Calculated properties

Task: estimate the r2SCAN result for KGe3P3 [No. 26] (-1.2% equibiaxial strain in (001)).
Answer: computed minimum direct band gap 1.817 eV